Crystal  Symmetry  Case  Method  Result
Mg3CTe  Pm-3m  -  r2SCAN+rVV10  density 3.98 g/cm³; energy above competing phases 57 meV/atom; cohesive energy 3.49 eV/atom
Zr2CoAl3  R-3m  -  r2SCAN  formation energy -0.55 eV/atom
Ba2La7As3Se6  I4/mmm  -  r2SCAN  net magnetic moment 0.00 μB/atom
La3BiTe3  P213  -  r2SCAN+rVV10  shear modulus 31 GPa; Young's modulus 79 GPa
AgMg3PdVO4(PO4)2  C2/c  -  r2SCAN+rVV10  calculated least direct gap 1.79 eV
La2CoHfO6  P21/c  -  r2SCAN+U, with HSE06's ε∞  static dielectric constant 25.4
Ac2O3 (actinium(III) oxide)  P-3m1  -  r2SCAN  formation energy -3.61 eV/atom
MoNiBi4  P21212  (021) slab  r2SCAN+rVV10  surface energy 0.72 J/m2